First-principles data

Formula & System & Theory & Remark & min. harmonic freq. in the band [cm-1] & Highest harmonic normal-mode frequency within the band [cm-1] \\
\hline
hydroxylated (101) face of α-cristobalite SiO$_{2}$ with 4.9 OH nm⁻² present as single silanols & band of the symmetric N-C stretch of CH3 bonded to N (2 modes per cell) at the reacting site after the step O-SiMe3* + ZrCp(NMe2)3 → O-Zr(C5H5)(NMe2)2* + SiMe3(NMe2) (earlier: SiMe3(NMe2) binds at O-H and loses NMe2 as HNMe2), cell area 1.6 nm² & r2SCAN+rVV10 & such values missed their lab check in r2SCAN+rVV10; the product may have lower forms & 935 & 952 \\